| crystal | symmetry | method | remark | Pugh's ductility index (B/G) | longitudinal elastic wave velocity (v_l) [km/s] | transverse acoustic velocity [km/s] | mean sound velocity v_m [km/s] | Debye characteristic temperature [K] | minimum lattice contribution to the thermal conductivity [W m⁻¹ K⁻¹] |
|---|---|---|---|---|---|---|---|---|---|
| La6AuAs5 | C2/m | r2SCAN+rVV10 | metallic, and in good metals electrons carry most of the heat | 1.97 | 4.20 | 2.31 | 2.58 | 248 | 0.52 |